Relaxed structures from a DFT study of an adatom of Fe on free-standing monolayer 2H-MoTe2

They can include metastable forms and reference structures, such as a clean host or a free molecule. Learned potentials proposed many of the starting structures, and made any amorphous part.

A slab (FeMo36Te72, charge -2, net moment 4 μB), relaxed in rev-vdW-DF2:
109
Lattice="21.2289 0 0 -10.6145 18.3848 0 0 0 20" pbc="T T F"
Te 10.614 2.041 7.646
Te 7.074 8.171 7.646
Te 14.153 8.171 7.646
Te 3.534 2.041 7.674
Te 7.064 2.044 7.675
Te 14.163 2.045 7.675
Te 17.692 2.042 7.675
Te -1.763 5.091 7.697
Te 1.761 5.09 7.697
Te 5.302 5.096 7.675
Te 8.841 5.104 7.657
Te 12.386 5.105 7.657
Te 15.925 5.096 7.675
Te -3.536 8.171 7.66
Te 0 8.164 7.656
Te 3.535 8.171 7.66
Te 10.614 8.174 7.658
Te -5.307 11.237 7.66
Te -1.771 11.234 7.662
Te 1.77 11.234 7.661
Te 5.305 11.237 7.661
Te 8.852 11.243 7.675
Te 12.376 11.243 7.675
Te -7.088 14.313 7.697
Te -3.545 14.303 7.656
Te 0 14.301 7.662
Te 3.544 14.303 7.656
Te 7.086 14.312 7.698
Te 10.614 14.301 7.676
Te -5.327 17.365 7.698
Te -1.771 17.361 7.659
Te 1.77 17.361 7.66
Te 5.325 17.365 7.699
Te -0.002 2.003 7.813
Te -8.881 17.382 7.812
Te 8.877 17.382 7.813
Mo 10.613 0.009 9.461
Mo 14.136 -0.001 9.474
Mo 3.574 0.065 9.524
Mo 17.651 0.067 9.525
Mo 1.844 3.064 9.524
Mo 5.287 3.052 9.493
Mo 8.858 3.059 9.463
Mo 12.369 3.059 9.463
Mo 15.939 3.054 9.494
Mo 19.382 3.066 9.525
Mo -3.545 6.142 9.474
Mo 3.543 6.142 9.473
Mo 7.078 6.142 9.463
Mo 10.613 6.127 9.458
Mo 14.149 6.142 9.463
Mo -0.001 6.154 9.494
Mo -1.757 9.188 9.467
Mo 1.756 9.189 9.467
Mo 5.315 9.186 9.461
Mo 8.833 9.182 9.464
Mo 12.394 9.183 9.463
Mo 15.913 9.187 9.461
Mo -7.068 12.243 9.474
Mo 7.067 12.243 9.474
Mo -3.536 12.269 9.467
Mo 0 12.256 9.463
Mo 3.534 12.269 9.467
Mo 10.614 12.276 9.494
Mo -5.285 15.306 9.494
Mo -1.779 15.312 9.467
Mo 1.778 15.312 9.467
Mo 5.284 15.306 9.494
Mo 8.882 15.252 9.526
Mo 12.345 15.253 9.525
Mo -3.523 18.383 9.473
Mo 21.227 -0.001 9.663
Te 7.089 2.045 11.276
Te 10.613 2.041 11.277
Te 14.137 2.045 11.277
Te -1.791 5.149 11.297
Te 1.789 5.148 11.296
Te 5.315 5.117 11.276
Te 8.846 5.107 11.264
Te 12.38 5.108 11.265
Te 15.911 5.118 11.277
Te -3.542 8.185 11.273
Te 0 8.19 11.295
Te 3.541 8.184 11.273
Te 7.074 8.171 11.278
Te 10.614 8.168 11.264
Te 14.153 8.171 11.278
Te -5.297 11.225 11.273
Te -1.768 11.236 11.269
Te 1.767 11.236 11.27
Te 5.296 11.225 11.273
Te 8.84 11.22 11.277
Te 12.388 11.22 11.278
Te -7.051 14.26 11.296
Te -3.522 14.289 11.295
Te -0.001 14.297 11.269
Te 3.52 14.289 11.295
Te 7.05 14.259 11.297
Te -5.262 17.36 11.295
Te -1.756 17.359 11.273
Te 1.755 17.359 11.273
Te 5.26 17.36 11.296
Te 3.564 2.058 11.366
Te 17.661 2.06 11.367
Te -0.001 2.24 11.43
Te 10.614 14.265 11.366
Te -8.676 17.264 11.431
Te 8.673 17.264 11.431
Fe 0 0.001 12.354
